Calculations on the reaction [C5H7O2]* + Zr(NMe2)4 → NMe2* + [C5H7O2]Zr(NMe2)3* (Zr(NMe2)4 = tetrakis(dimethylamido)zirconium) at a full inhibitor layer of acetylacetone (enol) (bound by Hacac → C5H7O2* + ½ H2; 3.4 per nm²), less one molecule per cell, on clean TiN(100) (cell footprint 1.78 nm²) with optB88-vdW//r2SCAN+rVV10 (remark: not checked against measurements; the top may be a constrained point on the way into the layer) yield a transition-state energy (relative to the separated reactants) of 0.89 eV.
Calculations on tetrakis(dimethylamido)hafnium adsorbed on aminated m-HfO2(001) with 3.8 bridging NH2/nm² and 3.8 bridging OH/nm² (supercell area 1.06 nm², p_gas = 10 Pa) with transition-state theory on HSE06-D3(BJ)//r2SCAN+rVV10 (remark: not checked against measurements; crowded by its periodic images; the slab has a lower form) yield a log10 of the equilibrium fractional coverage by the intact molecule, ignoring reactions (250 °C) of -5.1.